DFT results

Calculations on the reaction O-H* + Ru(EtCp)2 → O-Ru(EtCp)* + EtCpH (Ru(EtCp)2 = bis(ethylcyclopentadienyl)ruthenium) on aminated monoclinic HfO2(001), with 3.8 bridging NH2 and 3.8 bridging OH per nm² (1.06 nm² cell, gas at 10 Pa) with transition-state theory on ωB97M-V//r2SCAN+rVV10 (remark: r2SCAN+rVV10 missed its lab check on sticking probabilities; a higher saddle may lie on the way; crowded by its periodic images; the slab has a lower form) yield a log10 of the net rate per site in s⁻¹, ignoring competing reactions (150 °C) of -19.1, a log10 of the net rate per site in s⁻¹, ignoring competing reactions (250 °C) of -15.6, a log10 of the net rate per site in s⁻¹, ignoring competing reactions (350 °C) of -13.2 and a log10 of the net rate per site in s⁻¹, ignoring competing reactions (450 °C) of -11.5.
Calculations on the reaction MoCl5 → MoCl4* + Cl* at a full inhibitor layer of iodoethane (bound by EtI → C2H5* + I*; 1.7 per nm²) on bare TiN(100) (1.78 nm² cell, gas at 10 Pa) with transition-state theory on r2SCAN+rVV10 (remark: not checked against measurements; its electronic state is in doubt; the inhibitors move aside, over an unknown barrier; with estimated vibrations) yield a Arrhenius activation energy of the reaction from the adsorbed state (400 °C) of 1.03 eV, a log10 of the prefactor of the reaction from the adsorbed state in s⁻¹ (400 °C) of 13.2, a log10 of the rate constant of the reaction from the adsorbed state in s⁻¹ (400 °C) of 5.5, a log10 of the reverse rate constant in s⁻¹ (400 °C) of 6.5 and a log10 of the forward rate per site in s⁻¹, ignoring the reverse reaction (400 °C) of 4.1.
With rev-vdW-DF2//r2SCAN+rVV10, we obtain for the reaction [C6H6N]* + WF6 → F* + [C6H6N]WF5* at a full inhibitor layer of aniline (bound by aniline → C6H6N* + ½ H2; 2.7 per nm²) on bare W(110) (1.48 nm² cell) (remark: not checked against measurements; from a constrained structure, not a true saddle) a transition-state energy (relative to the separated reactants) of 0.26 eV.
Calculations on triethylaluminium adsorbed on a full inhibitor layer of butanethiol (bound by BuSH → C4H9S* + ½ H2; 5.7 per nm²) on bare (0001) face of ruthenium (1.57 nm² periodic slab model) with r2SCAN+rVV10 yield a shortest distance from the molecule's Al to an inhibitor's H of 2.36 Å, a height of the precursor's Al above the undisturbed layer's top heavy atom of 2.7 Å and a net Bader charge of the adsorbed molecule of 0.00 e.
Calculations on the reaction Mo(PhEt)(PhEt·H)* + H2 → MoH(PhEt)(PhEt·H)* + H* (with that H on an atom that held the fragment, and then MoC16H22 leaves to the gas) on amorphous SiO2 with 4.1 OH per nm², carrying the product of O-H* + Mo(PhEt)2 → O-Mo(PhEt)(PhEt·H)* (1.45 nm² cell, gas at 10 Pa) with transition-state theory on ωB97M-V//r2SCAN+rVV10 (remark: not checked against measurements; a lower path may exist; an approximate top, which may be no true saddle; an upper limit; one patch of a glass that a learned potential made; the precursor's own reaction is doubtful; the saddle covers only part of the step; the slab has a lower form) yield a log10 of the net rate per site in s⁻¹, ignoring competing reactions (150 °C) of -8.5, a log10 of the net rate per site in s⁻¹, ignoring competing reactions (250 °C) of -6.2, a log10 of the net rate per site in s⁻¹, ignoring competing reactions (350 °C) of -4.7 and a log10 of the net rate per site in s⁻¹, ignoring competing reactions (450 °C) of -3.6.
With transition-state theory on rev-vdW-DF2//r2SCAN+rVV10, we obtain for (1-ethyl-1,4-cyclohexadiene)(ethylbenzene)ruthenium adsorbed on a full inhibitor layer of acetylacetone (enol) (bound by Hacac → C5H7O2* + ½ H2; 2.7 per nm²) on bare (111) face of copper (1.48 nm² periodic slab model) (remark: not checked against measurements; with estimated vibrations) a log10 of the rate constant of molecular desorption in s⁻¹ (150 °C) of 12.6.